DFT results

| Formula | Symmetry | Theory | Remark | Mg2Cu3Si–Cd2Cu3Si mixing energy (P63/mmc endmembers as reference) [meV atom⁻¹] |
|---|---|---|---|---|
| MgCdCu3Si | P63mc | PBEsol+D3(BJ) | doubtful: it includes the strain energy of another functional's geometry | -18.12 |